DFT results

AgNiF3 [Pnma] by r2SCAN+U => bandgap pressure coefficient αP 2.8 meV/GPa, theoretical hydrostatic deformation potential of the gap (dE_g/dlnV) -0.29 eV, theoretical V(∂Eg^dir/∂V) -0.29 eV, logarithmic volume derivative of the magnetic moment 0.05, modulus of hydrostatic compression 103 GPa
MgHg2Se2S [Cmc21] by r2SCAN+rVV10 => bandgap pressure coefficient αP 39.5 meV/GPa, theoretical hydrostatic deformation potential of the gap (dE_g/dlnV) -2.16 eV, theoretical V(∂Eg^dir/∂V) -2.16 eV, modulus of hydrostatic compression 54.7 GPa
BiTe3Y [P21/m] by r2SCAN+rVV10 => bandgap pressure coefficient αP -65.7 meV/GPa, theoretical hydrostatic deformation potential of the gap (dE_g/dlnV) 1.82 eV, modulus of hydrostatic compression 27.6 GPa
CuO12V5 [C2] by r2SCAN+U => bandgap pressure coefficient αP 6.0 meV/GPa, theoretical hydrostatic deformation potential of the gap (dE_g/dlnV) -0.43 eV, theoretical V(∂Eg^dir/∂V) -0.10 eV, logarithmic volume derivative of the magnetic moment -0.41, modulus of hydrostatic compression 71.0 GPa
Nb2VO6 [P42/mnm] by r2SCAN+U => bandgap pressure coefficient αP -5.4 meV/GPa, theoretical hydrostatic deformation potential of the gap (dE_g/dlnV) 1.06 eV, theoretical V(∂Eg^dir/∂V) 0.85 eV, logarithmic volume derivative of the magnetic moment 0.41, modulus of hydrostatic compression 197 GPa
Sr2CrSbO6 [C2/m] by r2SCAN+U => bandgap pressure coefficient αP 18.5 meV/GPa, theoretical hydrostatic deformation potential of the gap (dE_g/dlnV) -3.16 eV, theoretical V(∂Eg^dir/∂V) -3.16 eV, logarithmic volume derivative of the magnetic moment 0.14, modulus of hydrostatic compression 171 GPa
orthorhombic La2O5Ti by DFT-r2SCAN => bandgap pressure coefficient αP 9.6 meV/GPa, theoretical hydrostatic deformation potential of the gap (dE_g/dlnV) -1.18 eV, theoretical V(∂Eg^dir/∂V) -1.45 eV, modulus of hydrostatic compression 123 GPa
C18H28FeN14O2Se2 [P-1] by r2SCAN+rVV10 => bandgap pressure coefficient αP -31.4 meV/GPa, theoretical hydrostatic deformation potential of the gap (dE_g/dlnV) 0.54 eV, theoretical V(∂Eg^dir/∂V) 0.55 eV, modulus of hydrostatic compression 17.3 GPa
TaMnRuSn [F-43m] by DFT-r2SCAN => bandgap pressure coefficient αP -6.7 meV/GPa, theoretical hydrostatic deformation potential of the gap (dE_g/dlnV) 1.59 eV, theoretical V(∂Eg^dir/∂V) -0.41 eV, modulus of hydrostatic compression 235 GPa
F6ScW [R-3] by r2SCAN+U => bandgap pressure coefficient αP 20.7 meV/GPa, theoretical hydrostatic deformation potential of the gap (dE_g/dlnV) -0.17 eV, theoretical V(∂Eg^dir/∂V) 0.12 eV, logarithmic volume derivative of the magnetic moment -0.01, modulus of hydrostatic compression 8.3 GPa
wurtz-stannite CdLi2S4Si by DFT-r2SCAN => bandgap pressure coefficient αP 78.3 meV/GPa, theoretical hydrostatic deformation potential of the gap (dE_g/dlnV) -3.43 eV, theoretical V(∂Eg^dir/∂V) -3.88 eV, modulus of hydrostatic compression 43.8 GPa
Cu2HfSeTe2 [C2/m] by DFT-r2SCAN => bandgap pressure coefficient αP -58.3 meV/GPa, theoretical hydrostatic deformation potential of the gap (dE_g/dlnV) 2.70 eV, theoretical V(∂Eg^dir/∂V) 2.02 eV, modulus of hydrostatic compression 46.3 GPa